| compound | symmetry | method | average interband contribution to Im(ε) in the 800–2500 nm range |
|---|---|---|---|
| IrRh₃Sr₂Ge₄ | P4̄m2 | DFT-r2SCAN | 19 |
| CoMnTi₄ | P4/mmm | DFT-r2SCAN | 33 |
| Sr2AlSn2 | Ibam | DFT-r2SCAN | 13 |
| RhY₂GeSi | C2/m | DFT-r2SCAN | 27 |
| Ga₃MnSc₄ | R3̄m | DFT-r2SCAN | 20 |
| MgNbIr2 | I4/mmm | DFT-r2SCAN | 15 |
| Ti2CrIr | P4/mmm | DFT-r2SCAN | 28 |
| RhMnZrHf | P4mm | DFT-r2SCAN | 44 |
| Au₃Fe | P4/mmm | DFT-r2SCAN | 47 |
| V3Ru2Rh | P4/mmm | DFT-r2SCAN | 45 |
| Au₅Pd₆Mg | Cmmm | DFT-r2SCAN | 29 |
| YRuSn2 | Cmcm | DFT-r2SCAN | 23 |